DFT results

With DFT-r2SCAN, we obtain for S-site O in a sheet of Mo2SSe2Te (substitution level 1/6) (remark: doubtful) an E_vac − E_VBM of 5.55 eV.

With DFT-PBEsol, we obtain for BeZn2S3 (010) (Imm2) (slab thickness = 5.5 Å) an E_vac − E_VBM of 5.86 eV.